Nb4CS5 in C2/m, No. 12 by r²SCAN -> optical absorption per unit volume of a small spherical particle in water between 400 and 700 nm 15 μm²/μm³, optical absorption per unit volume of a small spherical particle in water between 700 and 1350 nm 3.7 μm²/μm³
NiCu3 in Fm-3m, No. 225 by r²SCAN -> optical absorption per unit volume of a small spherical particle in water between 400 and 700 nm 20 μm²/μm³, optical absorption per unit volume of a small spherical particle in water between 700 and 1350 nm 4.4 μm²/μm³
Mg2Pd5Sn in Pbam, No. 55 by r²SCAN -> optical absorption per unit volume of a small spherical particle in water between 400 and 700 nm 20 μm²/μm³, optical absorption per unit volume of a small spherical particle in water between 700 and 1350 nm 3.3 μm²/μm³
CaPt4Sn2 in P4_2/mnm, No. 136 by r²SCAN -> optical absorption per unit volume of a small spherical particle in water between 400 and 700 nm 18 μm²/μm³, optical absorption per unit volume of a small spherical particle in water between 700 and 1350 nm 5.2 μm²/μm³
CaLaPt2In4 in Amm2, No. 38 by r²SCAN -> optical absorption per unit volume of a small spherical particle in water between 400 and 700 nm 16 μm²/μm³, optical absorption per unit volume of a small spherical particle in water between 700 and 1350 nm 6.0 μm²/μm³
CaPd3Al2 in P6/mmm by r²SCAN -> optical absorption per unit volume of a small spherical particle in water between 400 and 700 nm 27 μm²/μm³, optical absorption per unit volume of a small spherical particle in water between 700 and 1350 nm 3.6 μm²/μm³
MgPt2In4 in R-3m by r²SCAN -> optical absorption per unit volume of a small spherical particle in water between 400 and 700 nm 24 μm²/μm³, optical absorption per unit volume of a small spherical particle in water between 700 and 1350 nm 2.8 μm²/μm³
Mg2PdGa3 in Pmm2, No. 25 by r²SCAN -> optical absorption per unit volume of a small spherical particle in water between 400 and 700 nm 12 μm²/μm³, optical absorption per unit volume of a small spherical particle in water between 700 and 1350 nm 2.8 μm²/μm³